C6H6-precovered Mo(110) (1.7 C6H6 per nm²) with adsorbed OH, slab area 1.75 × 10⁻¹⁴ cm² per cell | optB88-vdW//rev-vdW-DF2 (remark: the same calculation in rev-vdW-DF2 missed its lab check on clean surfaces; the clean surface's cell may differ in width) | ΔE_ads relative to the clean surface (positive = weaker adsorption): 0.12 eV
Ni(dmap)2 adsorbed on Al/Ni-terminated NiAl(110) precovered with 7.3 CH3 per nm², 1.64 nm² cell, dmap: 1-dimethylamino-2-propoxide | rev-vdW-DF2 (remark: this method missed its lab check on clean surfaces; it binds differently on the clean surface) | ΔE_ads relative to the clean surface (positive = weaker adsorption): 1.23 eV
CH3 adsorbed on Al-terminated RuAl(100) precovered with 1.9 dmbd per nm², 1.61 nm² cell, dmbd: 2,3-dimethylbutadiene | r2SCAN+rVV10//rev-vdW-DF2 (remark: the same calculation in rev-vdW-DF2 missed its lab check on clean surfaces; the clean surface's cell may differ in width) | ΔE_ads relative to the clean surface (positive = weaker adsorption): 0.03 eV
RhH(CO)4 adsorbed on Rh(111) precovered with 9.9 H per nm², 1.01 nm² cell | r2SCAN+rVV10//rev-vdW-DF2 (remark: the same calculation in rev-vdW-DF2 missed its lab check on clean surfaces; an adsorbed state may be short-lived; it may split as it lands; a bond is so stretched that an adsorbate may be little more than its pieces; the slab's lower magnetic state isn't used) | ΔE_ads relative to the clean surface (positive = weaker adsorption): 0.42 eV
CH3CHI adsorbed on Ru(0001) precovered with 1.9 chd per nm², 1.59 nm² cell, chd: 1,3-cyclohexadiene | r2SCAN+rVV10//rev-vdW-DF2 (remark: the same calculation in rev-vdW-DF2 missed its lab check on clean surfaces; an adsorbed state may be short-lived; the clean surface's cell may differ in width) | ΔE_ads relative to the clean surface (positive = weaker adsorption): 0.38 eV
NH2NH adsorbate on Ir(211) precovered with ethylcyclopentadienyl at an areal density of 1.6 nm⁻², slab area 1.82 × 10⁻¹⁴ cm² per cell | RPBE//rev-vdW-DF2 (remark: the same calculation in rev-vdW-DF2 missed its lab check on clean surfaces; the clean surface's cell may differ in width) | ΔE_ads relative to the clean surface (positive = weaker adsorption): 0.18 eV
SiH4 adsorbed on Ni/Si-terminated NiSi(111) precovered with 1.3 iPr-amd per nm², 1.54 nm² cell, iPr-amd: N,N'-diisopropylacetamidinate | r2SCAN+rVV10//rev-vdW-DF2 (remark: the same calculation in rev-vdW-DF2 missed its lab check on clean surfaces; an adsorbed state may be short-lived; the clean surface's cell may differ in width) | ΔE_ads relative to the clean surface (positive = weaker adsorption): -0.04 eV
SiHCl3 on EtCp-precovered (1.9 nm⁻²) Co/Si-terminated CoSi(100), slab area 1.56 × 10⁻¹⁴ cm² per cell | rev-vdW-DF2 (remark: this method missed its lab check on clean surfaces; it may split as it lands; a pose with a barely broken bond is lower; an adsorbed state may be short-lived; the clean surface's cell may differ in width; it binds differently on the clean surface) | ΔE_ads relative to the clean surface (positive = weaker adsorption): 0.60 eV
AlH(CH3)2 adsorbed on Al-terminated γ-TiAl(110) precovered with 3.7 CH3CH(CH3)O per nm², slab area 1.37 × 10⁻¹⁴ cm² per cell | RPBE//rev-vdW-DF2 (remark: the same calculation in rev-vdW-DF2 missed its lab check on clean surfaces; an adsorbed state may be short-lived; the search may have missed a lower arrangement of the layer; it binds differently on the clean surface) | ΔE_ads relative to the clean surface (positive = weaker adsorption): 0.61 eV
Cu(dmap)2 adsorbed on Al-terminated θ-CuAl2(001) precovered with 21.9 Cu per nm², 1.83 nm² cell, dmap: 1-dimethylamino-2-propoxide | rev-vdW-DF2 (remark: this method missed its lab check on clean surfaces; the surface itself rearranges; a bond is so stretched that an adsorbate may be little more than its pieces; the layer has a lower arrangement that the search missed; the layer is metastable; the clean surface was searched harder than the layer) | ΔE_ads relative to the clean surface (positive = weaker adsorption): 0.65 eV
MoBr4 adsorbed on Si-terminated Mo3Si(110) precovered with 7.4 Br per nm², 1.35 nm² cell | RPBE//rev-vdW-DF2 (remark: the same calculation in rev-vdW-DF2 missed its lab check on clean surfaces; it may split as it lands; it binds differently on the clean surface) | ΔE_ads relative to the clean surface (positive = weaker adsorption): 1.99 eV
Ni(CH2CHCH2)Cp adsorbed on Si-terminated NiSi2(111) precovered with 15.6 Ni per nm², slab area 1.15 × 10⁻¹⁴ cm² per cell | optB88-vdW//rev-vdW-DF2 (remark: the same calculation in rev-vdW-DF2 missed its lab check on clean surfaces; it binds differently on the clean surface) | ΔE_ads relative to the clean surface (positive = weaker adsorption): -0.46 eV
SiH3SiHSiH3 adsorbed on Cl-precovered (9.0 nm⁻²) Si-terminated CoSi2(111), slab area 1.12 × 10⁻¹⁴ cm² per cell | rev-vdW-DF2 (remark: this method missed its lab check on clean surfaces; the layer rearranges into a higher form than its reference, and a lower one may exist; a bond is so stretched that an adsorbate may be little more than its pieces; an adsorbed state may be short-lived; may include a further rebuilding of the surface; the clean surface was searched harder than the layer) | ΔE_ads relative to the clean surface (positive = weaker adsorption): 2.49 eV
MoI4 at Si-terminated MoSi2(112) (tetragonal polymorph) precovered by 4.0 N(CH3)2 per nm², slab area 1.24 × 10⁻¹⁴ cm² per cell | RPBE//rev-vdW-DF2 (remark: the same calculation in rev-vdW-DF2 missed its lab check on clean surfaces; it may split as it lands; an adsorbed state may be short-lived; it binds differently on the clean surface) | ΔE_ads relative to the clean surface (positive = weaker adsorption): 2.26 eV
TiCpCl3 adsorbed on Si-terminated C54-TiSi2(111) precovered with 3.3 (Cp) per nm², slab area 1.82 × 10⁻¹⁴ cm² per cell | RPBE//rev-vdW-DF2 (remark: the same calculation in rev-vdW-DF2 missed its lab check on clean surfaces; the clean surface's cell may differ in width) | ΔE_ads relative to the clean surface (positive = weaker adsorption): 0.45 eV
IrCl3 adsorbed on an IrSi(011) slab (axes b < a < c), Si-terminated and precovered with 12.7 H per nm², slab area 1.57 × 10⁻¹⁴ cm² per cell | rev-vdW-DF2 (remark: this method missed its lab check on clean surfaces; it may split as it lands; a bond is so stretched that an adsorbate may be little more than its pieces; an adsorbed state may be short-lived) | ΔE_ads relative to the clean surface (positive = weaker adsorption): 0.65 eV
C2 on Al/Co-terminated CoAl(110) with 6.6 preadsorbed AlCl per nm², slab area 0.91 × 10⁻¹⁴ cm² per cell | r2SCAN+rVV10//rev-vdW-DF2 (remark: the same calculation in rev-vdW-DF2 missed its lab check on clean surfaces; the program warned about an electronic state; the slab's lower magnetic state isn't used) | ΔE_ads relative to the clean surface (positive = weaker adsorption): 0.08 eV
AlH(CH3)2 on Al-terminated Al3Ta(110) with 8.6 preadsorbed CH3O per nm², slab area 1.4 × 10⁻¹⁴ cm² per cell | optB88-vdW//rev-vdW-DF2 (remark: the same calculation in rev-vdW-DF2 missed its lab check on clean surfaces; the surface itself rearranges; the layer rearranges into a higher form than its reference, and a lower one may exist; an adsorbed state may be short-lived; the layer has a lower arrangement that the search missed; it binds differently on the clean surface) | ΔE_ads relative to the clean surface (positive = weaker adsorption): 0.76 eV
AlH(CH3)2 adsorbed on Cl-precovered (10.0 nm⁻²) Al-terminated Al3Ti(110), slab area 1.4 × 10⁻¹⁴ cm² per cell | rev-vdW-DF2 (remark: this method missed its lab check on clean surfaces; the surface itself rearranges; an adsorbed state may be short-lived; the layer has a lower arrangement that the search missed; may include a further rebuilding of the surface; it binds differently on the clean surface) | ΔE_ads relative to the clean surface (positive = weaker adsorption): 0.11 eV
Al(CH3CH(CH2)CH3)3 adsorbed on Al/Sc-terminated Al3Sc(111) precovered with 3.4 N(CH3)2 per nm², slab area 2.03 × 10⁻¹⁴ cm² per cell | optB88-vdW//rev-vdW-DF2 (remark: the same calculation in rev-vdW-DF2 missed its lab check on clean surfaces; it binds differently on the clean surface) | ΔE_ads relative to the clean surface (positive = weaker adsorption): 0.95 eV
SiHCl3 adsorbed on Ni-terminated δ-Ni2Si(100) (axes b < a < c) precovered with 5.7 Cl per nm², slab area 1.05 × 10⁻¹⁴ cm² per cell | r2SCAN+rVV10//rev-vdW-DF2 (remark: the same calculation in rev-vdW-DF2 missed its lab check on clean surfaces; an adsorbed state may be short-lived; it may split as it lands) | ΔE_ads relative to the clean surface (positive = weaker adsorption): 0.63 eV
SiH3SiH2 adsorbed on Ru/Si-terminated CsCl-type RuSi(110) precovered with 12.3 O per nm², 0.97 nm² cell | RPBE//rev-vdW-DF2 (remark: the same calculation in rev-vdW-DF2 missed its lab check on clean surfaces; the surface itself rearranges; the layer rearranges into a lower form than its reference; a bond is so stretched that an adsorbate may be little more than its pieces; an adsorbed state may be short-lived; the search may have missed a lower arrangement of the layer; may include a further rebuilding of the surface; the clean surface was searched harder than the layer) | ΔE_ads relative to the clean surface (positive = weaker adsorption): 2.26 eV
Si3H8 adsorbate on RhSi(011) in the MnP structure type (axis setting b < a < c), Si-terminated and precovered with 12.6 Si atoms per nm², slab area 1.58 × 10⁻¹⁴ cm² per cell | r2SCAN+rVV10//rev-vdW-DF2 (remark: the same calculation in rev-vdW-DF2 missed its lab check on clean surfaces; an adsorbed state may be short-lived; it may split as it lands; the search may have missed a lower arrangement of the layer; it binds differently on the clean surface) | ΔE_ads relative to the clean surface (positive = weaker adsorption): 0.79 eV